hexagonal Ti4C2PS [P-6m2] / RPA@r²SCAN / heat of formation -1.23 eV atom⁻¹
rhombohedral Ge3Sn11 [R3m] / r2SCAN / heat of formation 0.04 eV atom⁻¹
monoclinic NiAl intermetallic [C2/m] / RPA@r²SCAN / heat of formation -0.53 eV atom⁻¹; vs experimental value: NiAl (Pm-3m): formation enthalpy -28.1 kcal/mol (298 K)
tetragonal BaAl2PtAu intermetallic [I4mm] / r²SCAN+SOC / heat of formation -0.83 eV atom⁻¹
Zr4PdAu [P4/mmm] / BLYP (remark: doubtful: it includes the strain energy of another functional's geometry) / heat of formation -0.46 eV atom⁻¹
cubic HfPdAgIn intermetallic [F-43m] / rMS-RPBEl / heat of formation -0.44 eV atom⁻¹
Mn3Si [Pm-3n] / PBEsol / heat of formation -0.34 eV atom⁻¹; vs experimental value: Mn3Si (Fm-3m): formation enthalpy -136.8 kJ/mol
cubic BaLa3Pd intermetallic [Pm-3m] / PBEsol / heat of formation -0.09 eV atom⁻¹